First-principles data

compound; space group; theory; result
silver tin telluride (Ag4Sn2Te5); R-3m; hybrid DFT (HSE06); theoretical E_g 0.00 eV
La2AuGe3; Fmmm; DFT (r2SCAN); "avg. Bader charge (La) 1.52 e; avg. Bader charge (Au) -1.15 e; avg. Bader charge (Ge) -0.63 e"
strontium cobalt ruthenium phosphide (SrCoRuP2); I-4m2; DFT (r2SCAN); density of electronic states at ε_F 0.33 per eV per atom
C34H44; P-1; r²SCAN+rVV10; "modulus of rigidity 5.2 GPa; Young's modulus 13.6 GPa; Poisson ratio 0.30; calculated density 1.19 g/cc; modulus of hydrostatic compression 10.9 GPa; elastic anisotropy index Aᵁ 5.5"